First-principles data

formula & method & remark & result \\
\hline
the gas-phase protolysis BF3 + HCl → BClF2 + HF & PW6B95-D3(BJ)//ωB97X-D3(BJ) & the same calculation in ωB97M-V missed its lab check on activation energies & ΔH‡(298 K) relative to separated reactants on the singlet surface 110.1 kJ/mol \\
the gas-phase addition MoO2F2 + H2O → MoO(OH)2F2 & PW6B95-D3(BJ)//ωB97X-D3(BJ) & not checked against measurements & ΔH‡(298 K) relative to separated reactants on the singlet surface 58.9 kJ/mol \\
gas-phase reaction Al(CH2CHCH2)(C2H5)2 → AlH(CH2CHCH2)(C2H5) + C2H4 & RPBE//PBE0-D3(BJ) & the same calculation in ωB97M-V missed its lab check on main-group barriers; a bond opens before this saddle, over an unknown barrier & activation enthalpy ΔH‡ at 298 K, one step 117.7 kJ/mol \\
gas-phase reaction Si(vinyl)4 → SiH(vinyl)3 + C2H2 & ωB97M-V//PBE0-D3(BJ) & not checked against measurements & ΔH‡_298K for a single step 371.3 kJ/mol; Gibbs free energy of activation at 298 K and 1 bar (one step) 371 kJ/mol; Gibbs free energy of activation at 500 K and 1 bar (one step) 370 kJ/mol; Gibbs free energy of activation at 700 K and 1 bar (one step) 369 kJ/mol \\